Calculated properties

ScSe₅ (Cmcm, orthorhombic), substitutional tellurium impurity at the selenium site (3-fold site), 1 of 30 replaced
functional: optB88-vdW
remark: doubtful
electronic DOS in a window of about ±0.4 eV centered on the Fermi energy: 0.372 states/eV per atom

Sc₂Sr₂BaO₆ (I4/mmm, tetragonal), (101) surface, 8.0 Å slab
functional: r2SCAN+D3(BJ)-ATM
ionization potential: 4.62 eV

rhombohedral MoB₂, substitutional aluminum impurity at the molybdenum site, 1 of 8 replaced
functional: r2SCAN+SOC
energy of substitution: 1.59 eV

InPd₃Ag₃Sb (Imm2, orthorhombic)
functional: optB88-vdW
remark: doubtful: it includes the strain energy of another functional's geometry
enthalpy of mixing ΔH_mix from the I4/mmm end members Ag₆InSb and Pd₆InSb: -74.56 meV per atom

W₆Mo₂Ta (Imm2, orthorhombic)
functional: SevenNet-0 (machine-learned potential)
formation energy per atom: -0.10 eV per atom

Sn₂Zn₂SrBa (P3̄m1, trigonal), (112̄0) surface, 6.9 Å slab
functional: r2SCAN+SOC
remark: doubtful: it includes the strain energy of another functional's geometry
γ_surf: 0.85 J/m^2

Cd₅STe₄ (Cm, monoclinic)
functional: DFT (PBEsol)
remark: doubtful: the gap is so narrow that the bands may be inverted
m_h* (harmonic average over directions): 0.117 m₀

NbCoGe₂ (P4/nmm, tetragonal), (100) surface, 3.7 Å slab
functional: r2SCAN meta-GGA
γ_surf: 1.66 J/m^2

Ni₇Nb₂ (C2/m, monoclinic), (001) surface, 5.9 Å slab
functional: r2SCAN meta-GGA
avg. NN distance r_NN: 2.428 Å
slab thickness d between the centres of the outermost atoms: 4.047 Å
minimum interatomic distance: 2.269 Å

Mo₅W₅Nb₂ (C2/m, monoclinic)
functional: HSE06 hybrid DFT
formation energy per atom: -0.07 eV per atom

Co₂Sr₃O₄Cl₂, (101) slab, ca. 8 Å thick, outermost cobalt exchanged for nickel
functional: DFT (PBEsol)
avg. NN distance r_NN: 2.246 Å
thickness excluding van der Waals radii: 7.279 Å
substituent–host nearest-neighbor distance in the film: 1.902 Å

AgZn₇La₂ (Amm2, orthorhombic)
functional: PET-OMat-S (machine-learned potential)
modulus of rigidity (Hill average): 13.96 GPa
polycrystalline Young's modulus (Hill): 39.06 GPa
maximum zone-centre phonon frequency ω_max of the modelled cell: 207.7 cm^-1
Poisson's ratio (Hill): 0.399
longitudinal sound velocity v_l (polycrystalline): 3.481 km/s
isotropic aggregate V_S: 1.425 km/s